Within r²SCAN, Ca2Si5N8 (P21) is found to have an energy separation between the two highest valence bands of 0.00 eV.

Within r²SCAN, TaNi₆Zn (P-6m2, No. 187) is found to have a Ni–Ni nearest-neighbor distance of 2.46 Å, a shortest Ni–Zn bond length of 2.53 Å and a shortest Ta–Ni bond length of 2.55 Å.